NaLaSn<sub>2</sub>O<sub>6</sub> (space group P4/mmm, tetragonal)
functional: SevenNet-l3i5+D3(BJ) (machine-learned potential)
compression modulus: 157 GPa

epsilon-Pu
functional: GGA-PBEsol
remark: not the ground state
compression modulus: 48 GPa
measured: bulk modulus = 21 GPa (ε (bcc), 850 K)

rhombohedral KZn4P3 (space group R-3m, no. 166)
functional: GGA-PBEsol
compression modulus: 55 GPa

CdCu8 (space group I4/mmm)
functional: GGA-PBEsol
compression modulus: 151 GPa

TaAuGa<sub>2</sub> (space group P4/mmm, tetragonal)
functional: GGA-PBEsol
compression modulus: 164 GPa

ordered Fe<sub>3</sub>Sn<sub>0.5</sub>Si<sub>0.5</sub> (space group P4/mmm, tetragonal)
functional: MACE-MPA-0 (machine-learned potential)
compression modulus: 181 GPa

Ag2CuAl5 (space group Cmmm)
functional: EAM (force field)
compression modulus: 103 GPa

TiRh<sub>3</sub>B (space group Pm-3m, cubic)
functional: GGA-PBEsol
compression modulus: 242 GPa

Ti<sub>3</sub>MoC<sub>3</sub>N (space group R3m, rhombohedral)
functional: PET-MAD-S 1.6 (machine-learned potential)
compression modulus: 261 GPa

KLaO<sub>2</sub> (space group P6<sub>3</sub>/mmc, hexagonal), P = 10 GPa
functional: HSE
compression modulus: 113 GPa

Ti<sub>8</sub>Ru<sub>3</sub>Pd (space group P4/mmm, tetragonal)
functional: GGA-PBEsol
compression modulus: 172 GPa

CsAgO (space group I4/mmm, tetragonal)
functional: GGA-PBEsol
compression modulus: 25 GPa